DFT results

r2SCAN on HSE06 geometries gives Ca on Al's site next to Zn on Al's site in α-Al2O3 (R-3c) (charge -1, spin 1/2, about C1 symmetry, nucleus: Ca with 6 O at 2.08 to 2.34 Å, part of the defect, 4.11 Å from the atom with the most spin) (remark: the isotropic part lacks core polarization) an isotropic ⁴³Ca hyperfine coupling a of -9.39 MHz and an axial ⁴³Ca hyperfine coupling b (A∥ = a + 2b) of -3.39 MHz.